Calculated properties

Task: estimate the strained cells' stresses (r2SCAN+rVV10) result for InSbS4 (space group P2/m).
Answer: longitudinal (P-wave) modulus fed into AMSET 63 GPa

Task: estimate the strained cells' stresses (r2SCAN) result for ScInO3 (scandium indium oxide) (space group P63cm).
Answer: longitudinal (P-wave) modulus fed into AMSET 245 GPa